First-principles data

[RPBE//rev-vdW-DF2] adlayer of I atoms on Mo/Si-terminated t-MoSi₂(110), slab area 1.25 × 10⁻¹⁴ cm² per cell (remark: not checked against measurements): ΔE_f per adsorbate at 5.6 nm^-2 vs. I2(g), mean = -1.24 eV, ΔE_f per adsorbate at 6.4 nm^-2 vs. I2(g), mean = -1.00 eV, ΔE_f per adsorbate at 7.2 nm^-2 vs. I2(g), mean = -0.85 eV
[optB88-vdW//rev-vdW-DF2] (CH₃)₃CN on Mo(110), slab area 1.75 × 10⁻¹⁴ cm² per cell (remark: not checked against measurements): adsorbate formation energy, averaged over all adsorbates at 4.0/nm², with respect to CH₄(g), NH₃(g) and H₂(g) = 1.18 eV
[rev-vdW-DF2] NH₂ on Ru(101̄1), slab area 0.93 × 10⁻¹⁴ cm² per cell: mean formation energy per adsorbate at 15.1 per nm², against NH₃(g) and H₂(g) = 0.01 eV